DFT results

* cubic Ir in Fm-3m, no. 225, under uniaxial tension along [211], all other stress components relaxed: DFT-r2SCAN (remark: this method missed its lab check; in r2SCAN an instability sets in before the peak) ideal tensile strength (ITS, first local maximum in true stress) 42.0 GPa, normalised ideal strength σid/E 0.068
* wurtzite AlN co-doped with Mg (8.33% of cation sites) and Zr (8.33% of cation sites), zero pressure, single Al40Mg4Zr4N48 SQS realization, uniform (no nucleation or domain walls) switching through the layered hexagonal structure: r2SCAN+rVV10 mean anion displacement relative to the cations 1.129 Å, effective charge of an anion over its travel -2.98 e
* Au on Pd's site in free-standing monolayer PdS2 (pentagonal): r2SCAN+rVV10 (remark: not checked against measurements) formation energy when neutral (from fcc Au and fcc Pd) 1.47 eV
* isolated Ir adatom at a close-packed step edge of Ta(110): transition-state theory on r2SCAN+rVV10 with PBEsol's prefactor (remark: this method missed its lab check on barriers; the program warned about an electronic state; the slab's magnetism may be an artefact) jump rate per path over the step edge to the lower terrace at 25 °C 3.3e-20 s⁻¹, jump rate per path over the step edge to the lower terrace at 100 °C 7.3e-14 s⁻¹, jump rate per path over the step edge to the lower terrace at 250 °C 1.3e-06 s⁻¹, jump rate per path over the step edge to the lower terrace at 400 °C 0.013 s⁻¹
* hydroxylated m-HfO2(-111) slab with 2.3 singly coordinated and 2.3 bridge-bonded OH groups per nm² of surface, surface Hf atom (bonded to 6 O, and to Cl of the adsorbate; 1.5 Å below the adsorbate-free surface's top heavy atom; one of 2 alike) beside intact adsorbed Si2Cl6, adsorbed at a surface density of 0.76 × 10¹⁴ per cm²: r2SCAN ΔSCF on r2SCAN+rVV10 geometries (remark: its lab check passed, but had no case like this; partly dissociated, with a bond stretched by over 18%; at best metastable, as a reacted form is lower; less sure for a transition metal in a compound) EB(Hf 4f7/2) − EB(substrate Hf 4f7/2) 0.23 eV, initial-state part of BE(Hf 4f7/2) − BE(substrate Hf 4f7/2) 0.17 eV, final-state (screening) contribution to the Hf 4f7/2 binding energy shift from the substrate line 0.06 eV
* one additional H atom incorporated in an amorphous TaN matrix, one cell, most stable site, distances to neighboring Ta atoms 1.90, 1.94 and 1.98 Å, without ZPE correction: RPBE on rescaled r2SCAN geometries (remark: not checked against measurements; a learned potential made the glass) ΔE_sol per atom from H2(g) at the lowest-energy site -0.11 eV
* cubic diamond (C), substitutional bismuth: DFT-r2SCAN net atomic charge of Bi from Bader analysis, defect charge state +1 1.69 e, net atomic charge of Bi from Bader analysis, defect charge state 0 1.53 e, net atomic charge of Bi from Bader analysis, defect charge state -1 1.40 e
* the gas-phase dissociation Si2H4 → SiH2 + SiH2, parent molecule: disilene: r2SCAN-D4//ωB97X-D3(BJ) (remark: not checked against measurements) ΔE_diss(0 K) 2.99 eV
* neutral Si–N hydrolysis of Si(OH)3-NHSiF3 (Si3N4 cluster model) in water, associative reaction in pure water with 3 more waters included explicitly: LC-ωPBE-D3(BJ)/SMD//B3LYP-D4 (remark: this method missed its lab check; in ωB97M-V/SMD it lies below a neighboring minimum, so is no barrier from that side) Gibbs free energy of the first transition state (Si-O bond formation and 2 H transfers) relative to the separated reactants at 25 °C 78.7 kJ/mol
* OH-terminated amorphous Al2O3 (7.2 OH nm⁻²), reaction C2H5O* + H2 → EtOH + H* at a full inhibitor layer of ethanol (bound by EtOH + OH* → C2H5O* + H2O; 5.4 per nm²), in-plane cell area 1.11 nm², pressure of the gas 10 Pa: transition-state theory on optB88-vdW//r2SCAN+rVV10 (remark: r2SCAN+rVV10 missed its lab check on layers' densities and losses; one patch of a glass that a learned potential made; the reference surface relaxed to a lower form; the slab has a lower form) Arrhenius activation energy for reaction from the adsorbed state (250 °C) 1.49 eV, log10 of the rate constant from the adsorbed state in s⁻¹ at 250 °C -3.0, log10 of the rate constant of the reverse reaction in s⁻¹ at 250 °C 12.7, Arrhenius-form activation energy for release of the gaseous product from the surface at 250 °C 0.72 eV, common logarithm of k_des in s⁻¹ for the volatile product at 250 °C 11.2, log10 of the reaction probability at 250 °C -18.6
* H2S adsorbed on clean cubic TaN(100) (distorted), coverage 0.65 per nm², reacted: split into SH (on Ta) and H (on Ta), 1 S-H bond opened: RPBE (remark: the same calculation in r2SCAN+rVV10 missed its lab check; the thin slab distorts; the surface is metastable, as it has a lower form; other products may be lower) energy change on reactive adsorption of the gas-phase molecule (negative if exothermic) -1.80 eV
* anatase TiO2:La (2 La replacing Ti, 1 O vacancy, 8-formula-unit cell), minimum-energy configuration among those examined, symmetry P1, at zero applied stress: r2SCAN+rVV10 (remark: not checked against measurements; the anatase cell is probably only metastable; the anatase cell is partly reconstructed) shortest crystallographic axis length 3.739 Å, intermediate lattice parameter 3.977 Å, maximum cell edge length, max(a, b, c) 10.894 Å, V/f.u. 39.78 Å^3, maximum atomic displacement from ideal positions 1.53 Å
* bare Pt(111) slab, reaction [C2H4O]H* + MoO2Cl2 → [C2H4O]MoO2Cl* + HCl at a full inhibitor layer of ethanol (bound by EtOH → C2H5O* + ½ H2; 4.2 per nm²), 1.67 nm² surface unit cell: r2SCAN+rVV10 (remark: not checked against measurements; the reference layer relaxed to a lower form; the separated products may be too high) reaction energy including product desorption, relative to the separated reactants -0.37 eV
* La-doped polar orthorhombic Hf0.5Zr0.5O2 (Pca2₁) with La on 6.25% of cation sites and charge-compensating vacancies on 1.56% of O sites, (001)-oriented film at -2% epitaxial strain, biaxial, one Hf15Zr15La2O63 special quasirandom structure, uniform switching in which polar layers become spacers and vice versa: DFT (LDA) (remark: not checked against measurements) energy barrier to polarisation reversal, ΔEb 50.4 meV per formula unit, energy difference between the reversed and initial states at fixed dopant positions 39.9 meV per formula unit, half the switched polarization along c 52.8 μC/cm2
* the reaction NO* → N* + O* on Rh(111): RPBE//rev-vdW-DF2 Ea from the adsorbed reactant 1.67 eV
* a single Cu adatom on Ru(0001) with Mo in a quarter of its top layer: r2SCAN+rVV10 (remark: the added element's arrangement is assumed) d_min(adatom–Ru) at the lowest-energy adsorption site 2.51 Å, adatom z coordinate at its ground-state site, with the clean surface's topmost atom at z = 0 1.94 Å, atoms-in-molecules (AIM) charge at the lowest-energy site 0.06 e, magnitude of the Hirshfeld atomic spin population N↑ − N↓ of the adatom at the minimum-energy site 0.00 μ_B
* tetragonal B2C2La in P4/mbm, no. 127, r2SCAN-relaxed structure: HSE06 + Boltzmann transport with a constant mean free path (remark: not checked against measurements) Δρ⊥/ρ0 (orbital, averaged over three axes, Bλ = 100 T·nm) 0.49 %, Δρ⊥/ρ0 (orbital, averaged over three axes, Bλ = 1000 T·nm) 16 %, orbital LMR at B × MFP = 100 T nm (mean of three axes) 0.085 %, orbital LMR at B × MFP = 1000 T nm (mean of three axes) 3.2 %
* monoclinic Al7N8Sc in Cm, no. 8, titanium interstitial, alloy with ordered site occupancies: DD-RSH-CAM (remark: a lower state may be missing; a charge may not be stable; this method missed its lab check) lowest stable charge state q -3 e
* a-Ga2O3, O atom (bonded to 3 Ga; 3.75 Å from the defect) at an O vacancy (charge +2; the missing O was bonded to 3 Ga; nearest metals Ga at 1.9 Å, Ga at 2.1 Å, Ga at 2.3 Å, Ga at 3.0 Å and Ga at 3.1 Å): HSE06 on r2SCAN geometries (remark: such values missed their lab check; a learned potential made the glass; includes a lasting rearrangement of the glass) electric quadrupole coupling constant C_Q of the O-17 nucleus 5.61 MHz
* ZrO2(-111) (monoclinic, hydroxylated, bridging OH at 4.5 nm⁻²), surface Zr atom (bonded to 7 O; 1.6 Å below the adsorbate-free surface's top heavy atom) beside reacted HCOOH (split into CHO2 (on Zr) and H (on O)), adsorbed at a surface density of 0.75 × 10¹⁴ per cm²: HSE06 ΔSCF on r2SCAN+rVV10 geometries (remark: its lab check passed, but had no case like this; its calibration, in a metal, may not carry over; other products may be lower; less sure for a transition metal in a compound) zirconium 3d5/2 ionisation energy referred to the adsorbate-free surface's vacuum level after calibration against a single measured line 185.90 eV
* vacuum-separated Hf0.5Zr0.5O2 (001) slab containing 6 cation layers and constructed from the monoclinic structure (space group P21/c), Hf/Zr alternating plane by plane, after adsorption of 2 H2O per side per 27 Å² cell: r2SCAN+rVV10 (remark: not checked against measurements; sensitive to the arrangement of H) mean cation q_Bader (cation layer 1 from the higher-E_vac face) 2.66 e, mean cation q_Bader (cation layer 2 from the higher-E_vac face) 2.66 e, mean cation q_Bader (cation layer 3 from the higher-E_vac face) 2.66 e, mean cation q_Bader (cation layer 4 from the higher-E_vac face) 2.66 e, mean cation q_Bader (cation layer 5 from the higher-E_vac face) 2.66 e, mean cation q_Bader (cation layer 6 from the higher-E_vac face) 2.66 e
* h-BN in P63/mmc, no. 194, hydrogen interstitial, at the measured lattice, charge 0, spin 1/2, about C3v symmetry, nucleus: N with 3 B at 1.45 Å, 3.26 Å from the atom with the most spin, mean of 3 alike: r2SCAN on HSE06 geometries (remark: this charge is never the stable one) CQ(¹⁴N) 0.03 MHz, ∫(ρ↑ − ρ↓) dV over the atom's Voronoi cell 0.013 electrons
* cubic RhSi in P213, no. 198, silicon atoms randomly occupying rhodium lattice sites, concentration 12% on the rhodium sublattice, 6.2 per 100 sites overall: r2SCAN on PBEsol geometries (remark: the lattice partly rebuilt itself on relaxing; a cell changed shape, which a film might not allow; not fully relaxed) rough proportion of the projected density of states (PDOS) at the Fermi energy due to silicon 20 %, rough proportion of the projected density of states (PDOS) at the Fermi energy due to rhodium 80 %
* a-InZnO (In:Zn = 1:1), 36 Zn atoms, melt-quench model no. 4, without defects: r2SCAN with semicore states (remark: such values missed their lab check; a learned potential made the glass) mean abs(C_Q) of Zn-67 over all sites 22.4 MHz, site-averaged magnitude of the ⁶⁷Zn NMR quadrupolar coupling C_Q (32 sites with 4 O in the first coordination shell) 22.4 MHz, site-averaged magnitude of the ⁶⁷Zn NMR quadrupolar coupling C_Q (4 sites with 5 O in the first coordination shell) 21.8 MHz
* the gas-phase reaction SiCl3N(CH3)2 → CH3NCH2 + SiHCl3: ωB97M(2)//PBE0-D3(BJ) (remark: the same calculation in ωB97M-V missed its lab check on main-group barriers) one-step enthalpy of activation, 298 K 323.7 kJ/mol
* gas-phase reaction VCl3(NHtBu) → VCl3 + NHtBu: a collision-limit estimate on ωB97M-V//PBE0-D3(BJ) (remark: not checked against measurements; unsure, as CCSD(T) disagrees) upper-limit estimate of log10(k∞ / s⁻¹) at T = 200 °C -9.5, upper-limit estimate of log10(k∞ / s⁻¹) at T = 300 °C -4.4, upper-limit estimate of log10(k∞ / s⁻¹) at T = 400 °C -0.8
* the gas-phase dissociation Y(vinyl)Cl2⁺ (rearranged) → YCl2 + C2H3⁺: ωB97M-V//ωB97X-D3(BJ) (remark: not checked against measurements) dissociation energy at 0 K 3.30 eV
* aqueous [HfF(OH)2(H2O)4]⁺, pentagonal bipyramidal, singlet: ωB97M-V/SMD//B3LYP-D4 with no outer waters HOMO energy -11.027 eV, E(LUMO) (may correspond to a diffuse state) 0.472 eV, continuum solvation energy -401.0 kJ/mol, molecular dipole moment referenced to the center of mass 13.27 D
* polar orthorhombic Hf0.5Zr0.5O2 (space group Pca2_1) with 3.12% of the cations replaced by La and 3.12% by Ta, unstressed, one Hf15Zr15LaTaO64 special quasi-random structure, single-domain, long axis labelled 1, positive 3 along the polarization relative to the fluorite parent phase: DFT (LDA) (remark: not checked against measurements) e33 -1.74 C/m², e31 -1.40 C/m², e32 -1.53 C/m², e15 -0.18 C/m², e24 0.77 C/m²
* amorphous SiO2 with 4.1 OH per nm², C atom (in C2H4; bonded to 2 H and C, and to O of the surface) of reacted C2H4 (inserted into a surface Si-O bond), coverage 0.69 per nm²: r2SCAN on r2SCAN+rVV10 geometries (remark: one small patch, and a learned potential made the glass; the surface is metastable, as it has a lower form; other products may be lower) ground-state q_Bader(C) 0.50 e, Bader charge of C with the core hole (hole charge included) -0.57 e, gain in QTAIM electron population of the adsorbate due to the core hole (exaggerates the charge transfer) 0.64
* a-In2O3, O atom (neighbours In at 2.16 Å (which has 5 O), In at 2.16 Å (5 O), In at 2.17 Å (5 O), In at 2.24 Å (7 O)), sample from quench run 1, no defects, structurally rearranged to lower energy, line broadening of 1 eV, absolute energy scale set by the measured peak of ZnO: LAK with a full core hole on r2SCAN geometries (remark: such values missed their lab check; a learned potential made the glass) E_onset (O K-edge, σ = 0.25 Mb) 531.61 eV, O K-edge XAS centroid (528–548 eV) 538.44 eV, O K-edge XAS peak position (1st of 4 peaks) 533.2 eV, hν at the 2nd of 4 O K-edge absorption maxima 535.5 eV, O K-edge photoabsorption peak location (no. 3 of 4) 540.4 eV, position of the 4th of 4 absorption peaks at the O K edge 543.8 eV
* OH-passivated Si(111) with one OH per outermost Si atom, etch step (*Si)3Si(OH) + HBr(g) → (*Si)3SiBr + H2O(g) (HBr replacing OH), 1.15 nm² supercell: HSE06-D3(BJ)//r2SCAN+rVV10 (remark: r2SCAN+rVV10 missed its lab check on barriers; a higher saddle may lie on the way; the saddle covers only a later part of the step) Ea from the start of the path 0.58 eV, transition-state energy relative to the separated reactants -0.08 eV